Simulation summary

| formula | case | functional | remark | bonded Ru–H distance [angstrom] | minimum Ru–Ru bond length [angstrom] | longest Ru–Ru bond [angstrom] |
|---|---|---|---|---|---|---|
| Ru(0001)-p(2×2)-O (θ = 1/4, hcp sites) | surface Ru atom (bonded to H and 9 Ru; 1.2 Å below the adsorbate-free surface's top heavy atom; one of 2 alike) beside intact adsorbed Hf(MeCp)2Me(OMe), 0.57 nm⁻² coverage | r2SCAN+rVV10 | at best metastable, as a reacted form is lower | 2.04 | 2.56 | 2.73 |